DFT results

compound	space group	case	theory	N(E) within ~0.2 eV of EF [states/eV per atom]
S1 Se2 Sn2 Te1	#6	2D form, 2 layers	PBEsol+D3(BJ)	0.112